DFT results

1. NiCuAl₃(112̄0) surface (space group P3m1), 6.1 Å slab: PBEsol mean density of states in a window of roughly ±0.2 eV centred on EF 0.360 states/eV per atom
2. ordered Bi₂Te₁.₅Se₁.₅, 2D sheet: PBE theoretical max. energy gap near EF 0.859 eV, theoretical E_gap (HOMO-LUMO) 0.859 eV
3. ordered InSe₀.₅S₀.₅ (space group Pmn2₁): PBEsol directionally averaged hole effective mass (harmonic mean) 0.283 m_0, GH 19.85 GPa, VRH-averaged elastic modulus E 49.57 GPa, polycrystalline Poisson's ratio ν (Hill average) 0.248, longitudinal wave velocity of the polycrystalline aggregate 3.196 km s⁻¹
4. bcc K(1 1 0) surface, 11.1 Å slab: PBEsol (remark: doubtful) nearest-neighbor distance averaged over all atoms 4.465 Å, minimum nearest-neighbour distance 4.465 Å
5. ilmenite CdTiO₃, N incorporated on the O sublattice, 8.33% N doping: PBEsol unit-cell parameter a 5.250 Å, lattice parameter c 14.91 Å, mean shortest interatomic distance from the doping site 1.979 Å, relative change in volume per atom 0.813 %
6. ordered W₀.₅Mo₀.₅Al₅ (space group P312), neutral vacant Al site (site 5 of 5), 36-atom host supercell: PBE mean density of states in a window of roughly ±0.4 eV centred on EF 0.281 states/eV per atom
7. SrSi₂(112̄0) surface (space group P3̄m1), 4.0 Å slab: PBEsol (remark: doubtful) mean density of states in a window of roughly ±0.2 eV centred on EF 0.389 states/eV per atom
8. InBi, (100) film, about 10 Å thick, with P for the outermost Bi: PBEsol+D3(BJ) (remark: doubtful) mean density of states in a window of roughly ±0.2 eV centred on EF 0.285 states/eV per atom
9. Mg₂ZnO₃ (space group P3̄m1), Sb incorporated on the Zn sublattice, site fraction 1/6: r2SCAN substitutional energy 4.12 eV
10. ordered Sn₀.₂Ge₀.₁Si₀.₇ (space group Cm), B incorporated on the Si sublattice (site 4 of 7), 7.14% B doping: PBE theoretical max. energy gap near EF 0.271 eV, theoretical E_gap (HOMO-LUMO) 0.000 eV
11. NbMoS₄ (space group Cm), As incorporated on the S sublattice (site 1 of 4), site fraction 1/24: vdW-DF-cx mean density of states in a window of roughly ±0.4 eV centred on EF 0.482 states/eV per atom
12. ordered AlP₀.₂As₀.₈(1 0 0) surface (space group Imm2), 8.0 Å slab: r2SCAN (remark: doubtful: it includes the strain energy of another functional's geometry) surface energy per unit area 0.89 J/m^2
13. CsRbSe3 (space group Cmc21): PBEsol cell volume per atom 34.3 Å³/atom
14. RuIr (space group P4/mmm), (110) surface, 9.5 Å film: PBE vacuum work function 4.85 eV
15. Ga3PAsSb (space group P3m1), (11-20) surface, 8.1 Å film: MACE-MPA-0 (machine-learned potential) surface energy per unit area 0.46 J/m^2
16. GaAl2P3 (space group Imm2), (100) surface, 3.9 Å film: BLYP+D3(BJ) (remark: doubtful: it includes the strain energy of another functional's geometry) surface energy per unit area 1.08 J/m^2
17. TiSiO₄ (space group Cmmm): PBEsol+U cell volume per atom 9.2 Å³/atom
18. TaW2 (space group Fmmm), (001) surface, 20.3 Å film: PBEsol vacuum work function 4.92 eV
19. HfZrSe₂Te₂ (space group P2/m), 2D sheet, 1 layer thick: PBE+D3(BJ) ΔHf -0.95 eV/atom
20. LiAg(0 0 1) surface (space group I4₁/amd), 7.5 Å slab: PBE+D4 (remark: doubtful: it includes the strain energy of another functional's geometry) surface energy per unit area 0.90 J/m^2
21. In₃Al₂PAs₄ (space group R3m): PBE (remark: doubtful: the gap is so narrow that the bands may be crossed or inverted) theoretical band gap 0.14 eV
22. strontiofluorite (SrF₂), (1 1 1) slab, 16.6 Å slab: PBE+D4 (remark: doubtful: it includes the strain energy of another functional's geometry) surface energy per unit area 0.41 J/m^2 [experiment: surface energy 0.42 J/m² (single crystal, (111) face, cleavage)]
23. 1T-HfS₂ (space group P3̄m1), 2D sheet, 1 layer thick: PBE+D3(BJ) CBM depth below vacuum 5.12 eV
24. SnGeBi2Sb2Te8 (space group P2): RPBE (remark: doubtful: it includes the strain energy of another functional's geometry) mixing enthalpy with respect to P2 GeBiSbTe₄ and P2 SnBiSbTe₄ 3.050 meV per atom
25. Se₂S₇ (space group P1), As incorporated on the Se sublattice (site 2 of 2), 12.5% As doping: HSE06@PBE (remark: doubtful) theoretical max. energy gap near EF 1.159 eV
26. InGa₂Al₃P₆ (space group P31m): LDA Vickers hardness (empirical model) 7.113 GPa, longitudinal wave velocity of the polycrystalline aggregate 6.525 km s⁻¹, transverse sound velocity vt of the polycrystalline aggregate 3.671 km s⁻¹, Debye temperature from elastic constants 443.4 K
27. BaSrBiCl (space group P4/mmm), (110) surface, 13.2 Å film: PET-OMat-S (machine-learned potential) surface energy per unit area 0.19 J/m^2
28. Mg₂SnSiN₄ (space group Pc): r2SCAN theoretical max. energy gap near EF 2.744 eV, theoretical E_gap (HOMO-LUMO) 2.744 eV
29. PbSnTe₂ (space group R3̄m): HSE06@PBE theoretical band gap 0.45 eV
30. ordered Mg₀.₅Zn₀.₅O (space group R3̄m): PBE+D3 theoretical band gap 2.44 eV [experiment: Mg0.5Zn0.5O (alloy): band gap 4.5 eV (film)]
31. HfCu (space group Pm-3m), (110) surface, 4.5 Å film: PBEsol vacuum work function 3.98 eV
32. Zr5Bi3As (space group P63/mcm), neutral Zr vacancy (8-fold site), 36-atom cell, from the pure elements: PBE formation enthalpy 0.66 eV